Within rev-vdW-DF2, Co(CH3CH(CH3)NC(CH2)NCH(CH3)CH3) adsorbed on Co/Si-terminated CoSi2(110) is found to have a minimum bond length from adsorbed-species cobalt to surface silicon of 2.23 Å, a shortest bond from adsorbate Co to surface Co of 2.54 Å, a minimum bond length from adsorbed-species nitrogen to surface silicon of 1.78 Å, a minimum bond length from adsorbed-species nitrogen to surface cobalt of 2.16 Å, a largest Co-C bond length inside the adsorbate of 2.09 Å and a longest C-C bond length in the adsorbate of 1.53 Å.

Co(Me-amd)2 adsorbed on Co/Si-terminated CoSi(100) precovered with 10.2 H per nm² (1.56 nm² cell, Me-amd: N,N'-dimethylacetamidinate) was studied in rev-vdW-DF2, where its minimum bond length from adsorbed-species cobalt to surface silicon equals 2.20 Å, its shortest bond from adsorbate Co to surface Co equals 2.50 Å, its minimum bond length from adsorbed-species nitrogen to surface cobalt equals 1.98 Å, its minimum bond length from adsorbed-species nitrogen to surface silicon equals 1.86 Å, its largest Co-N bond length inside the adsorbate equals 2.18 Å and its largest C-N bond length inside the adsorbate equals 1.48 Å.